Calculations on the gas-phase dissociative ionization e⁻ + SiH3(OAc) → SiH3 + OAc⁺ (rearranged) + 2 e⁻ with B2GP-PLYP-D3(BJ)//ωB97X-D3(BJ) (remark: not checked against measurements) yield an Eth (thermochemical, 0 K) of 12.45 eV.
Calculations on the gas-phase reaction SiCl3(CH2CH2CH3) + Si(O)(OSiH3)2 → SiCl(OSiH3)2(OSiCl2(CH2CH2CH3)) (second reactant: a molecular model of a silanone, which is an Si=O; surface modeled: silica) with collision theory for hard spheres 5 Å across (remark: not checked against measurements; no saddle was found, and the real rate may be far lower) yield a log10 rate constant (upper bound, cm3 molecule-1 s-1, 100 °C, high-P limit) of -9.6, a log10 rate constant (upper bound, cm3 molecule-1 s-1, 200 °C, high-P limit) of -9.5, a log10 rate constant (upper bound, cm3 molecule-1 s-1, 300 °C, high-P limit) of -9.5 and a log10 rate constant (upper bound, cm3 molecule-1 s-1, 400 °C, high-P limit) of -9.5.
Calculations on an isolated system of one neutral neon atom and one neutral manganese atom (zero of energy at infinitely separated atoms, lowest electronic state obtained) with scalar-relativistic PBE0 (remark: not checked against measurements) yield a pair interaction energy at an interatomic distance of 0.4 Å of 1021.2 eV, a pair interaction energy at an interatomic distance of 0.45 Å of 715.2 eV, a pair interaction energy at an interatomic distance of 0.5 Å of 510.9 eV, a pair interaction energy at an interatomic distance of 0.6 Å of 279.1 eV, a pair interaction energy at an interatomic distance of 0.7 Å of 167.3 eV and a pair interaction energy at an interatomic distance of 0.8 Å of 108.0 eV.
Calculations on monoclinic (P21/c) ZrO2 with S on 6.25% of the anion sites (supercell of Zr₃₂O₆₀S₄, σij = 0 for all components) with DFT-HSE06 (remark: not checked against measurements) yield a computed band gap (counting any defect levels) of 3.36 eV.
Calculations on an O atom (bonded to 3 In and 1 Zn; 3.04 Å from the defect) at an O vacancy holding one H (charge +1; as H on metal; the missing O was bonded to 2 Ga and 1 Zn; nearest metals Ga at 1.8 Å, Zn at 2.1 Å, Ga at 2.3 Å, Zn at 2.9 Å and In at 3.2 Å) in amorphous In-Ga-Zn oxide (In:Ga:Zn = 2:1:2) with LAK on r2SCAN geometries (remark: such values missed their lab check; a learned potential made the glass) yield a ¹⁷O quadrupolar coupling constant C_Q of 3.21 MHz.
With r2SCAN+rVV10, we obtain for the reaction O-H* + HfCp2Cl2 → O-Hf(C5H5)Cl2* + CpH (HfCp2Cl2 = dichlorobis(cyclopentadienyl)hafnium) at a full inhibitor layer of butanethiol (bound by BuSH + OH* → C4H9S* + H2O; 3.3 per nm²) on amorphous HfO₂ with 6.7 OH/nm² (1.19 nm² supercell) (remark: not checked against measurements; a surface atom is drawn up, over an unknown barrier; one patch of a glass that a learned potential made) a reaction energy from the separated reactants to the adsorbed products of 0.38 eV and an E(separated products) − E(separated reactants) of 0.60 eV.
Calculations on the reaction CoCp(CO)2 → Co(CO)2* + C5H5* (CoCp(CO)2 = dicarbonyl(cyclopentadienyl)cobalt) on amorphous Al₂O₃ with 7.2 OH/nm² (supercell area 1.11 nm², p_gas = 10 Pa) with transition-state theory on r2SCAN+rVV10 (remark: this method missed its lab check on sticking probabilities; a higher saddle may lie on the way; includes a surface proton's move; one patch of a glass that a learned potential made; other bonds change too; the product can fall back, so it assumes a further step that takes 1 s; the product is barely a minimum; the saddle covers only part of the step; the slab has a lower form; with estimated vibrations) yield a base-10 logarithm of the per-site net rate in s⁻¹ at 150 °C, assuming no competing reactions of -29.0, a base-10 logarithm of the per-site net rate in s⁻¹ at 250 °C, assuming no competing reactions of -26.2, a base-10 logarithm of the per-site net rate in s⁻¹ at 350 °C, assuming no competing reactions of -24.2 and a base-10 logarithm of the per-site net rate in s⁻¹ at 450 °C, assuming no competing reactions of -22.8.
Calculations on Ge on N's site in wurtzite GaN (space group P63mc) (charge +1, spin 1, about C3v symmetry) with PBEsol on HSE06 geometries yield a total gallium spin population of 0.45 electrons, a total germanium spin population of 0.72 electrons and a total nitrogen spin population of 0.84 electrons.